First-principles data

Within RPBE, trinickel aluminide in Pm-3m, No. 221 (ordered fcc (L1_2), tensile axis ∥ [110], σ_ij = 0 except for the axial component) is found to have a true tensile stress at 10% strain of 8.63 GPa.
An ordered alloy with Bi on 1 of 16 Mo sites in Mo in Im-3m (neutral Mo15Bi cell of symmetry Pm-3m, in tension along [100], other stresses relaxed) was studied in GGA-PBEsol, where its true tensile stress at 1% strain equals 2.95 GPa, its true tensile stress at 2.5% strain equals 6.98 GPa, its true tensile stress at 5% strain equals 12.7 GPa, its true tensile stress at 7.5% strain equals 17.1 GPa, its true tensile stress at 10% strain equals 19.8 GPa and its true tensile stress at 12.5% strain equals 20.9 GPa.
gallium(III) antimonide in F-43m, No. 216 (tensile loading in the [100] direction, uniaxial stress state) was studied in GGA-PBEsol, where its true tensile stress at 15% strain equals 8.82 GPa, its true tensile stress at 17.5% strain equals 9.84 GPa, its true tensile stress at 20% strain equals 10.6 GPa, its true tensile stress at 22.5% strain equals 11.3 GPa, its true tensile stress at 25% strain equals 11.7 GPa and its true tensile stress at 27.5% strain equals 11.6 GPa.
Within GGA-PBEsol, an ordered alloy with Y substituting for 1 of 16 Ru atoms in elemental ruthenium in P63/mmc, No. 194 (neutral Ru15Y supercell, space group P-6m2, uniaxial tension along [0001], all other stress components relaxed) is found to have a true tensile stress at 15% strain of 31.2 GPa, a true tensile stress at 17.5% strain of 31.0 GPa and a true tensile stress at 20% strain of 30.3 GPa.
titanium disilicide in Cmcm, No. 63 (C49 structure with a < c < b, stretched along [100] under uniaxial stress) was studied in RPBE, where its true tensile stress at 1% strain equals 2.10 GPa, its true tensile stress at 2.5% strain equals 5.05 GPa, its true tensile stress at 5% strain equals 9.45 GPa, its true tensile stress at 7.5% strain equals 13.2 GPa, its true tensile stress at 10% strain equals 16.3 GPa and its true tensile stress at 12.5% strain equals 18.6 GPa.
tantalum trialuminide in I4/mmm, No. 139 (D0₂₂ structure, uniaxial strain (not stress) normal to (001), lateral lattice constrained) was studied in RPBE, where its true tensile stress at 1.2% strain equals 3.11 GPa, its true tensile stress at 3% strain equals 7.36 GPa, its true tensile stress at 6% strain equals 13.4 GPa, its true tensile stress at 9% strain equals 18.3 GPa, its true tensile stress at 12% strain equals 22.0 GPa and its true tensile stress at 15% strain equals 24.7 GPa.